Calculated properties

L12 TiPd3 (311), 7.0-Å-thick slab by PBEsol → surface energy per unit area 2.24 J/m2
Ta2Mo (11-20) in P-3m1, 9.1-Å-thick slab by HSE06 (remark: doubtful: it includes the strain energy of another functional's geometry) → surface energy per unit area 2.75 J/m2